First-principles data

linear response in PBEsol gives Na2Au [I4/mcm] an electron-phonon coupling λ of 0.20. time-dependent LDA predicts that Cs2LiCrCl6 [Fm-3m] has a main peak of electron energy loss by TDDFT of 22.8 eV. r2SCAN gives Cs₄(N₃)₃Br [P4₂/mmc, No. 131] a volume of 24.3 Å³/atom. r2SCAN+rVV10 gives Bi3SbTe2Se4 [R3m] (remark: without LO-TO splitting) a highest zone-center phonon frequency of 182 cm-1. PBEsol, harmonic predicts that NaZnP [P6̄m2, No. 187] (element: Na) has a lowest optical phonon at Γ (negative if imaginary) by PBEsol of 114 cm⁻¹, a highest phonon at Γ without the LO shift by PBEsol of 350 cm⁻¹, a lowest phonon among the waves that double the cell (negative if imaginary) by PBEsol of 31 cm⁻¹, a most imaginary phonon (negative, or 0 if there is none) by PBEsol of -16 cm⁻¹ and a top of the phonon spectrum by PBEsol of 387 cm⁻¹. r2SCAN+rVV10 gives NbVO₂(PO₄)₂ [P4/n, No. 85] a net magnetic moment of 0.00 μB/atom. PBE predicts that LiHSe [R3m, No. 160] has a density of 2.35 g/cm³, an energy above competing phases of 59 meV/atom and a cohesive energy of 2.75 eV/atom. r2SCAN predicts that HgSn(BO₃)₂ [R3̄, No. 148] has a shear modulus of 40.6 GPa and a Young's modulus of 111 GPa. r2SCAN+rVV10 predicts that ordered W₀.₅Mo₀.₅O₃ [Pc, No. 7] has a formation energy of -2.20 eV/atom. r2SCAN predicts that Na₅Li₂Hg [P4/nmm, No. 129] has a density of 2.32 g/cm³, an energy above competing phases of 22 meV/atom, a cohesive energy of 1.23 eV/atom and a states at Fermi level of 0.42 per eV per atom. r2SCAN gives Co3Sn2Si [P6/mmm] a density of 7.94 g/cm³, a cohesive energy of 4.12 eV/atom and a states at Fermi level of 0.73 per eV per atom. r2SCAN+rVV10 gives Ca₃Tl₅ [Cmcm, No. 63] a net magnetic moment of 0.00 μB/atom. r2SCAN predicts that Cs₂CaSnS₄ [I4̄2m, No. 121] has a volume of 31.9 Å³/atom. r2SCAN+rVV10 gives Li₁₁Ge₂Si₂ [C2/m, No. 12] a net magnetic moment of 0.00 μB/atom. DD-r2SCANH with spin-orbit coupling predicts that ordered Cd₀.₅Zn₀.₅S₂C₂N₂ [C2, No. 5] has a calculated band gap of 7.38 eV. r2SCAN predicts that LuNi₂Si₂ [I4/mmm, No. 139] has a formation energy of -0.84 eV/atom.